First-principles data

Li2MnBr5 (space group Cm), Cd substituting for Mn, 1 in 4
functional: PBEsol
net μ_spin per cell: 3 μ_B
maximum spin magnetic moment on a single atom: 3.619 μ_B

B20 RuGe (space group P2₁3), Ru-site Se, on 1 of 16 sublattice sites
functional: r2SCAN+D3(BJ)
net μ_spin per cell: 2 μ_B
maximum spin magnetic moment on a single atom: 0.275 μ_B

clinopyroxene MgGeO3 (space group C2/c), Ni substituting for Mg (site 1 of 2), 1 in 8
functional: r2SCAN
net μ_spin per cell: 2 μ_B
maximum spin magnetic moment on a single atom: 1.693 μ_B

In2Al4N3P3 (space group P3m1), neutral N vacancy (site 2 of 3), 48-atom cell
functional: PBEsol
remark: doubtful: the moment doesn't fit the electron count, so bands are partly filled on this k-mesh
net μ_spin per cell: 0.778 μ_B
maximum spin magnetic moment on a single atom: 0.032 μ_B

rhombohedral aluminium carbide, Al-site Mn (site 2 of 2), on 1 of 16 sublattice sites
functional: SCAN
net μ_spin per cell: 4 μ_B
maximum spin magnetic moment on a single atom: 3.804 μ_B

monoclinic ordered SiS₀.₅Se₁.₅ (space group Cm), Se-site Cl (site 3 of 3), on 1 of 18 sublattice sites
functional: SOGGA11
net μ_spin per cell: 1.001 μ_B
maximum spin magnetic moment on a single atom: 0.133 μ_B

rock salt tin monoselenide, Sn-site Co, on 1 of 16 sublattice sites
functional: PBE0-1/3
net μ_spin per cell: 3 μ_B
maximum spin magnetic moment on a single atom: 2.631 μ_B

trigonal ordered Sn₀.₁₈₇₅Ge₀.₆₈₇₅Si₀.₁₂₅ (space group P3m1), neutral vacant Ge site (site 6 of 11), 48-site supercell
functional: r2SCAN
remark: doubtful
net μ_spin per cell: 0.325 μ_B
maximum spin magnetic moment on a single atom: 0.035 μ_B

YFBr₂, neutral vacant Br site in a sheet, 36-site supercell
functional: PBEsol
net μ_spin per cell: 1 μ_B
maximum spin magnetic moment on a single atom: 0.142 μ_B

orthorhombic La₂CN₃Cl (space group Cmmm), Cl-site S, on 1 of 4 sublattice sites
functional: PBEsol
remark: doubtful
net μ_spin per cell: 0.154 μ_B
maximum spin magnetic moment on a single atom: 0.027 μ_B

orthorhombic Rb₂RhCo₂S₄ (space group Fmmm), Co-site Ir, on 1 of 8 sublattice sites
functional: r2SCAN
net μ_spin per cell: 12 μ_B
maximum spin magnetic moment on a single atom: 1.262 μ_B

cubic Rb2TiF6 (space group Fm-3m), neutral Ti interstitial, 36-atom cell
functional: TASK
net μ_spin per cell: 4 μ_B
maximum spin magnetic moment on a single atom: 1.664 μ_B

cubic VPd₃ (space group Pm-3m), vanadium-site Mo, 25% Mo doping
functional: r2SCAN
net μ_spin per cell: 6.478 μ_B
maximum spin magnetic moment on a single atom: 2.028 μ_B

Ba2CaSnSe4 (space group P2/m), Bi substituting for Se (next to 3 Ba, 1 Ca and 2 Sn), 1 in 16
functional: r2SCAN
net μ_spin per cell: 1 μ_B
maximum spin magnetic moment on a single atom: 0.239 μ_B

Bi2SiO5 (space group Cmc21), Ti substituting for Bi, 1 in 8
functional: r2SCAN-L
net μ_spin per cell: 1 μ_B
maximum spin magnetic moment on a single atom: 0.854 μ_B

tetragonal YNbO4 (space group I41/a), Mn substituting for Nb, 1 in 10
functional: BLYP
net μ_spin per cell: 2 μ_B
maximum spin magnetic moment on a single atom: 1.594 μ_B

LuTi7Co8 (space group Fd-3m), far pair
functional: r2SCAN
remark: doubtful
net μ_spin per cell: 13.3 μ_B

tetragonal CsFeF₄ (space group P4/nmm), Cs-site Ba (site 2 of 2), on 1 of 4 sublattice sites
functional: revPBE0
remark: not the ground state
net μ_spin per cell: 19 μ_B
maximum spin magnetic moment on a single atom: 4.242 μ_B

CdI2-type nickel dioxide, Ni-site Ga, on 1 of 9 sublattice sites
functional: r2SCAN
net μ_spin per cell: 1 μ_B
maximum spin magnetic moment on a single atom: 0.151 μ_B

BaRh2F12 (space group P-1), neutral F vacancy (site 5 of 6), 30-atom cell
functional: r2SCAN+D3(BJ)
net μ_spin per cell: 7 μ_B
maximum spin magnetic moment on a single atom: 1.031 μ_B

tetragonal Ag₂AlBO₄ (space group I-4), Al-site Pb, on 1 of 4 sublattice sites
functional: PBEsol+D3(BJ)
remark: doubtful: the moment doesn't fit the electron count, so bands are partly filled on this k-mesh
net μ_spin per cell: 0.778 μ_B
maximum spin magnetic moment on a single atom: 0.092 μ_B

orthorhombic ordered Sr₀.₇₅Ca₀.₂₅S (space group Cmmm), S-site P (next to 1 Ca and 5 Sr), on 1 of 16 sublattice sites
functional: r2SCAN
net μ_spin per cell: 1 μ_B

RbKPb2I6 (space group R3), neutral K interstitial, 30-atom cell
functional: r2SCAN+rVV10
remark: doubtful
net μ_spin per cell: 0.333 μ_B
maximum spin magnetic moment on a single atom: 0.044 μ_B

monoclinic ZnGa₄GeN₆ (space group Cm), neutral vacant Ga site (site 2 of 2), 36-site supercell
functional: r2SCAN+rVV10
net μ_spin per cell: 3 μ_B
maximum spin magnetic moment on a single atom: 0.655 μ_B